Simulation summary

Crystal, Space group, Case, Method, Remark, Result
Mg2SnS4, Cmmm, -, r2SCAN+rVV10, -, formation enthalpy -1.20 eV/atom
tetragonal gallium(III) nitride (GaN), P42/mnm, -, r²SCAN, -, "largest eigenvalue of κ_lat (r2SCAN, phonon BTE, T = 300 K) 182.74 W m⁻¹ K⁻¹"
hexagonal Ca2ZnSiTe, P63/mmc, "temperature: 300, mass of: Zn, mass: 24.3", "Boltzmann equation in r2SCAN, with Zn's mass set to 24.3", without scattering by electrons, "b-direction κph at room temperature from the Peierls–Boltzmann equation at the r²SCAN level, with one element assigned a different atomic mass 5.28 W m⁻¹ K⁻¹; phonon thermal conductivity in the c direction at room temperature from the BTE with r2SCAN force constants and one element assigned a different mass 3.49 W m⁻¹ K⁻¹"
monoclinic molybdenum monoboride (MoB), P21/m, spin-orbit: if heavy, anisotropic Eliashberg theory in r2SCAN, -, "anisotropic Migdal–Eliashberg critical temperature Tc (r²SCAN, SOC-corrected where applicable) 14.6 K"
orthorhombic ThNb2WO10, Cmm2, -, r2SCAN+rVV10, -, formation enthalpy -3.00 eV/atom
Zn2OSe, I-42d, -, HSE, -, calculated Eg 1.76 eV
rhombohedral ZnIn2SnO6, R3, -, HSE, -, formation enthalpy -1.58 eV/atom
Co3GeSi5, P3m1, -, r²SCAN, -, cell volume per atom 12.8 A^3/atom